Calculated properties

solution-phase equilibrium [Sn(C2H4NO2)(H2O)2]⁺ ⇄ [Sn(C2H4NO2)(OH)(H2O)] + H⁺ (solvent: water), ligand, in any protonation state: glycinate
functional: r²SCAN-D4/SMD//B3LYP-D4 with no outer waters and a literature proton hydration energy
remark: the same calculation in ωB97M-V/SMD missed its lab check; the method's mean absolute error on like measurements is 4.0 log units
pKa value at 25 °C: 2.0